compound	system	theory	remark	intrinsic coercive field from the path's steepest slope (forward) [MV/cm]	intrinsic coercive field from the path's steepest slope (backward) [MV/cm]
Pca2₁ Hf0.25Zr0.75O2 with 6.25% Sr on cation sites, compensated by vacancies on 3.12% of O sites	unstressed, one Zr23Hf7Sr2O62 SQS, uniform polarization inversion, SA-type oxygen displacement across the cation planes, Pbcm structure on the path	PBEsol	the same calculation in r2SCAN+rVV10 missed its lab check; real films switch at far lower fields	16.5	16.5
wurtzite AlN alloyed with B and Y at 4.17% and 4.17% of the cation sites, respectively	zero stress, single Al44B2Y2N48 SQS, homogeneous polarization switching via the nonpolar h-BN-like phase	r2SCAN+rVV10	this method missed its lab check; real films switch at far lower fields	32.6	34.0
Pca2₁ Hf0.5Zr0.5O2 with 3.12% Ba on cation sites, compensated by vacancies on 1.56% of O sites	(001) film, -3% biaxial strain, Zr16Hf15BaO63 SQS cell, homogeneous polarization switching with polar and spacer layers interchanged	LDA	the same calculation in r2SCAN+rVV10 missed its lab check; real films switch at far lower fields	13.2	9.6
wurtzite GaN alloyed with Zn and Ti at 8.33% and 8.33% of the cation sites, respectively	+2% biaxially strained (0001) film, disorder represented by a single Ga40Zn4Ti4N48 SQS, concerted polarization flip through the flat-layered hexagonal structure	PBEsol	the same calculation in r2SCAN+rVV10 missed its lab check; real films switch at far lower fields	28.2	27.7
wurtzite AlN alloyed with Li and Hf at 2.08% and 4.17% of the cation sites, respectively	zero stress, single Al45Hf2LiN48 SQS, homogeneous polarization switching via the nonpolar h-BN-like phase	LDA	the same calculation in r2SCAN+rVV10 missed its lab check; real films switch at far lower fields	22.0	21.9
polar orthorhombic (Pca21) ZrO2 with Gd on 12.5% of the cation sites and compensating vacancies on 3.12% of the O sites	(001) film at +2% biaxial strain, one quasi-random Zr28Gd4O62 cell, uniform polarization reversal with the polar and spacer layers swapping roles	LDA	the same calculation in r2SCAN+rVV10 missed its lab check; a more distorted form of the stress-free polar phase is lower; real films switch at far lower fields	5.9	4.9
orthorhombic Pca2₁ Hf0.5Zr0.5O2	(101) thin film, in-plane biaxial strain -2%, one Hf16Zr16O64 quasirandom supercell, homogeneous ferroelectric switching along the Pbcm path in which O²⁻ penetrates the cation planes	PBEsol	the same calculation in r2SCAN+rVV10 missed its lab check; real films switch at far lower fields	14.5	14.5
ferroelectric orthorhombic HfO2 (space group Pca21) with 1.56% of the anion sites occupied by S	shift-across path via Pbcm (O crosses the cation planes), homogeneous reversal, Hf32O63S cell, zero stress	PBEsol	the same calculation in r2SCAN+rVV10 missed its lab check; real films switch at far lower fields	16.5	16.5
polar Pca2₁ phase of Hf0.5Zr0.5O2 with 3.12 cat.% Sc and 3.12 cat.% P	fully relaxed at zero stress, one Hf15Zr15ScPO64 special quasirandom structure, uniform switching path that exchanges the polar and spacer layers	r²SCAN	the same calculation in r2SCAN+rVV10 missed its lab check; real films switch at far lower fields	25.5	15.7
Pca2₁ HfO2 with 6.25% Er on cation sites, compensated by vacancies on 1.56% of O sites	(001) thin film, in-plane biaxial strain -2%, one Hf30Er2O63 quasirandom supercell, homogeneous ferroelectric switching along the Pbcm path in which O²⁻ penetrates the cation planes	LDA	the same calculation in r2SCAN+rVV10 missed its lab check; real films switch at far lower fields	22.3	22.9
polar orthorhombic (Pca2_1) HfO2, Sr on 3.12% of cation sites, compensating O vacancies on 1.56% of O sites, uncompensated O vacancies on 1.56% of O sites	unstressed, one Hf31SrO62 SQS, uniform polarization inversion, SA-type oxygen displacement across the cation planes, Pbcm structure on the path	r²SCAN	the same calculation in r2SCAN+rVV10 missed its lab check; real films switch at far lower fields	19.1	19.3
polar orthorhombic (Pca21) Hf0.5Zr0.5O2 with Gd on 12.5% of the cation sites and compensating vacancies on 3.12% of the O sites	(001) film at 0% biaxial strain, one quasi-random Hf14Zr14Gd4O62 cell, uniform polarization reversal with oxygen crossing the cation planes, through Pbcm	r2SCAN+rVV10	this method missed its lab check; real films switch at far lower fields	19.4	29.3
wurtzite GaN alloyed with Ca and Hf at 16.7% and 16.7% of the cation sites, respectively	0% biaxially strained (0001) film, disorder represented by a single Ga32Ca8Hf8N48 SQS, concerted polarization flip through the flat-layered hexagonal structure	LDA	the same calculation in r2SCAN+rVV10 missed its lab check; real films switch at far lower fields	25.4	26.1
Pca2₁ Hf0.25Zr0.75O2 with 3.12% Sr on cation sites, compensated by vacancies on 1.56% of O sites	unstressed, one Zr24Hf7SrO63 SQS, uniform polarization inversion, SA-type oxygen displacement across the cation planes, Pbcm structure on the path	LDA	the same calculation in r2SCAN+rVV10 missed its lab check; real films switch at far lower fields	15.9	16.2
polar Pca2₁ phase of ZrO2 with 3.12 cat.% Si and 3.12 cat.% Sn	zero pressure, single Zr30SiSnO64 SQS realization, uniform (no nucleation or domain walls) switching through the tetragonal phase	PBEsol	the same calculation in r2SCAN+rVV10 missed its lab check; real films switch at far lower fields	7.1	6.4
polar orthorhombic (Pca21) Hf0.5Zr0.5O2 with Sn on 6.25% of the cation sites	-2% biaxially strained (001) film, disorder represented by a single Hf15Zr15Sn2O64 SQS, concerted polarization flip along the tetragonal pathway	r2SCAN+rVV10	this method missed its lab check; real films switch at far lower fields	15.1	16.7
wurtzite ZnO alloyed with Ca at 8.33% of the cation sites	-1% biaxially strained (0001) film, disorder represented by a single Zn44Ca4O48 SQS, concerted polarization flip through the flat-layered hexagonal structure	r2SCAN+rVV10	this method missed its lab check; real films switch at far lower fields	31.8	31.7
polar Pca2₁ phase of Hf0.5Zr0.5O2 with 9.38 cat.% Sc and 9.38 cat.% V	zero pressure, single Hf13Zr13Sc3V3O64 SQS realization, uniform (no nucleation or domain walls) switching through the tetragonal phase	PBEsol	the same calculation in r2SCAN+rVV10 missed its lab check; real films switch at far lower fields	31.2	33.9